First-principles data

Calculations on Y₂C₃Te in C2/m (no spin) with r²SCAN+rVV10 yield a volume of 19.1 Å³/atom.
With DFT-r2SCAN, we obtain for Ca₂TaTe₄ in P1̄ a volume of 31.3 Å³/atom.
Calculations on MoTcP2 in Pmm2 with DFT-r2SCAN yield an energy of formation of -0.61 eV/atom.
Calculations on As2O3F4 in C2/c with DFT-r2SCAN yield a density of 4.18 g/cm³, an energy above competing phases of 98 meV/atom and a cohesive energy of 3.66 eV/atom.
With DFT-r2SCAN, we obtain for Fe₂Ni in Pnma a net moment of 2.11 μB/atom.
Calculations on PtIn₂ in Fm3̄m with derived from r²SCAN and from the RPA on formation and cohesion (on r²SCAN's orbitals) yield a disagreement between the RPA's formation energy and the functional's of 0.07 eV per atom.
With DFT-r2SCAN, we obtain for the (110) beta-Mn-type Mo₃Al₂C surface a surface energy of 2.23 J/m2.
Calculations on ordered KSrZr₀.₃₇₅Ti₀.₆₂₅RuO₆ in R3m with DFT-r2SCAN yield a net moment of 0.00 μB/atom.
Calculations on Sn₃O₅Te in P2₁/m with r²SCAN+rVV10 yield a volume of 15.7 Å³/atom.
Calculations on LiFeV₂O₇ in Cc with r²SCAN+U yield a calculated least direct gap of 2.55 eV.
With DFT-r2SCAN, we obtain for ZnCr₂TiN₂ in P6₃/mmc a density of 6.15 g/cm³, an energy above competing phases of 62 meV/atom, a cohesive energy of 4.69 eV/atom and a states at Fermi level of 0.28 per eV per atom.
With r²SCAN+rVV10, we obtain for MgBeSe₂ in P4̄2₁m a density of 4.23 g/cm³, an energy above competing phases of 40 meV/atom and a cohesive energy of 3.94 eV/atom.